Computed values

DFT (r2SCAN) predicts that La3Pt4Zn4 [Immm, no. 71] has a pressure dependence ∂νi/∂P of the highest-frequency vibration of 3.3 cm-1/GPa, a −d ln ω_max/d ln V of 1.75, a smallest Gruneisen parameter of phonon modes at 50 cm-1 and above of 0.7 and a bulk modulus of 101 GPa.